Computed values

A (0001) slab of A-gadolinium oxide (17.5 Å thin film) was studied in HSE06+D3(BJ), where its net moment equals 2.8 μB/atom.

A (100) thin film of molybdenum dioxide (MoO2) (≈9 Å thick, O → Se substitution at the outermost O sites) was studied in PW91, where its net moment equals 0.3 μB/atom.

The (110) surface of CoPtAuCu (Pmm2) (8.9 Å film) was studied in GGA-PBE, where its net moment equals 0.6 μB/atom.

A (10-10) slab of trigonal PdMnTe2 (P-3m1, #164) (3.6 Å thin film) was studied in GGA-PBEsol, where its net moment equals 1.0 μB/atom.

A two-dimensional crystal of rhombohedral chromium tribromide (2-layer) was studied in HSE, where its net moment equals 0.8 μB/atom.

Within GGA-PBEsol, tetragonal RhAg (P4/mmm, #123) is found to have a net moment of 0.3 μB/atom.

Within GGA-PBE, a (111) slab of L12 Ni3Mn (8.2 Å thin film) is found to have a net moment of 1.3 μB/atom.

Within GGA-PBE, a (001) slab of bcc iron (Im-3m, #229) (12.9 Å thin film) is found to have a net moment of 2.4 μB/atom.

A sheet of CdNiCl4 (C2/m) (1 layer) was studied in HSEsol, where its net moment equals 0.3 μB/atom.

Within GGA-PBE, a (110) thin film of manganese(II) oxide (MnO) (thickness t ≈ 9 Å) (remark: not the ground state) is found to have a net moment of 2.4 μB/atom.

A (110) thin film of Ni2MnSi (≈8 Å thick, Mn → Fe substitution at the outermost Mn sites) was studied in LDA, where its net moment equals 0.9 μB/atom.

Within GGA-PBEsol, a (110) slab of C1b PtMnSb (8.8 Å thin film) is found to have a net moment of 1.4 μB/atom.

Within GGA-PBE, tetragonal rutile vanadium dioxide is found to have a net moment of 0.3 μB/atom.

Within MS2, tetragonal V2EuLaO8 (I-4m2, #119) is found to have a net moment of 0.5 μB/atom.

Within LDA+U, alpha-manganese sulfate is found to have a net moment of 0.8 μB/atom.

A (001) slab of cubic GaV4S8 (9.6 Å thin film) was studied in LDA, where its net moment equals 0.1 μB/atom.

Within GGA-PBEsol, WNbV2O8 (Pmmm) is found to have a net moment of 0.3 μB/atom.

Within GGA-PBE, a two-dimensional crystal of MnP2SnSe6 is found to have a net moment of 0.5 μB/atom.

A (001) slab of rutile-type chromium dioxide (5.8 Å thin film) was studied in WC, where its net moment equals 0.7 μB/atom.

A two-dimensional crystal of tolbachite (copper(II) chloride) (C2/m, #12) (1 monolayer) was studied in PBE+D3(BJ), where its net moment equals 0.3 μB/atom.

tetragonal AlFe6AsN2 (I-42m, #121) was studied in GGA-PBEsol, where its net moment equals 0.5 μB/atom.

A two-dimensional crystal of monoclinic VZrHfTe6 (Cm, #8) (2-layer) was studied in PBE+D3(BJ), where its net moment equals 0.2 μB/atom.

Within LDA, CoNi6 (C2/m) is found to have a net moment of 0.8 μB/atom.

Within GGA-PBE, tetragonal MnLaSi (P4/nmm, #129) is found to have a net moment of 0.6 μB/atom. Experimentally, it has a saturation moment per atom of 0.08 μB (PbFCl type).

Within WC, a (111) slab of fcc nickel (12.2 Å thin film) is found to have a net moment of 0.7 μB/atom.

Within GGA-PBE, a (110) slab of cubic AlMn3 (Fm-3m, #225) (4.0 Å thin film) (remark: not the ground state; doubtful: the cells may be in different spin or electronic states, so their differences needn't come from the stated change) is found to have a net moment of 0.7 μB/atom.

WHfTi2O8 (P2) was studied in GGA-PBEsol, where its net moment equals 0.1 μB/atom.

Within RPBE, a (001) thin film of cobalt (Co) (≈9 Å thick, Co → Ru substitution at the outermost Co sites) is found to have a net moment of 0.9 μB/atom.

Within rev-vdW-DF2, a two-dimensional crystal of rhombohedral Bi2CoSe4 (R-3m, #166) (1 monolayer) is found to have a net moment of 0.1 μB/atom.

Within optB88-vdW, the (11-20) surface of NiCu (P-6m2) (7.4 Å film) (remark: doubtful) is found to have a net moment of 0.2 μB/atom.

Within GGA-PBEsol, a (110) film of MnNi2 (about 8 Å thick, with Li for the outermost Ni) is found to have a net moment of 1.4 μB/atom.

Within GGA-PBEsol, a (100) slab of tetragonal Rh2EuAs2 (I4/mmm, #139) (4.0 Å thin film) is found to have a net moment of 1.4 μB/atom.